Nd2ZrC2Se in P63/mmc
functional: r²SCAN
enthalpy of formation: -0.97 eV/atom